Computed values

| compound | case | theory | remark | lattice thermal conductivity (LTC) with 1 × 10^21 defects/cm^3 at room temperature [W/m·K] |
|---|---|---|---|---|
| 4H-silicon carbide | La dopant on a Si site, 4H polytype, quasi-cubic Si site, q = 0, spin moment 1 μ_B, isotropic average | HSE06 (partly with r2SCAN force constants) + T-matrix and Boltzmann transport | the same calculation in r2SCAN missed its lab check; leaves out scattering by the defect's spin or reorientation; rough, as it's largely extrapolated to long waves; from a small supercell, whose images affect the defect strongly; the force constants are rough | 30.5 |